Calculated properties

At the HSE06 level, Si on B's site next to a vacancy of N in h-BN [P63/mmc] (at the measured lattice, charge +1, spin 1/2, about C2 symmetry, nucleus: B with 3 N at 1.43 to 1.44 Å, 2.45 Å from the atom with the most spin, mean of 2 alike) (remark: in a test radical the isotropic part was over 25% off the all-electron value) shows a principal ¹¹B hyperfine coupling constant of smallest magnitude of 11.8 MHz, a middle ¹¹B hyperfine tensor eigenvalue (ordered by magnitude) of 12.0 MHz, a largest-magnitude principal value of A(¹¹B) of 17.3 MHz and a part of the ¹¹B hyperfine constant a_iso due to core-electron spin polarization of -1.34 MHz. According to HSE06, the complex formed by a B dopant on a Si site and a B dopant on a C site in 3C-silicon carbide [F-43m] (3C polytype, charge -1, spin 1/2, about C3v symmetry, nucleus: B with 3 C at 1.70 Å, part of the defect, 2.06 Å from the atom with the most spin) (remark: in a test radical the isotropic part was over 25% off the all-electron value) has a principal ¹¹B hyperfine coupling constant of smallest magnitude of -6.27 MHz, a middle ¹¹B hyperfine tensor eigenvalue (ordered by magnitude) of -6.27 MHz, a largest-magnitude principal value of A(¹¹B) of 46.6 MHz and a part of the ¹¹B hyperfine constant a_iso due to core-electron spin polarization of -20.8 MHz. According to HSE06, the complex formed by a F dopant on an O site and a B dopant on a Si site in zircon-type hafnium silicate (charge -1, spin 1/2, about Cs symmetry, nucleus: B with 3 O at 1.44 to 1.46 Å, part of the defect and with the most spin) (remark: this charge is never the stable one; in a test radical the isotropic part was over 25% off the all-electron value) has a principal ¹¹B hyperfine coupling constant of smallest magnitude of 152 MHz, a middle ¹¹B hyperfine tensor eigenvalue (ordered by magnitude) of 153 MHz, a largest-magnitude principal value of A(¹¹B) of 234 MHz and a part of the ¹¹B hyperfine constant a_iso due to core-electron spin polarization of -30.5 MHz.